Calculated properties

Q: What does PBEsol ΔSCF on r2SCAN+rVV10 geometries give for a Cl atom (bonded to Si, and to Hf of the surface) of intact adsorbed SiMe3Cl on fluorinated monoclinic HfO<sub>2</sub>(001) with 7.6 × 10¹⁴ bridging F atoms/cm² (adsorption density 0.95 nm⁻²) (remark: its lab check passed, but had no case like this; one of several forms of this termination; the surface is metastable, as it has a lower form; at best metastable, as a reacted form is lower)?
A: The E<sub>B</sub>(Cl 2p3/2) (adsorbate-free surface E<sub>vac</sub> = 0, calibrated to one experimental line) is 205.57 eV.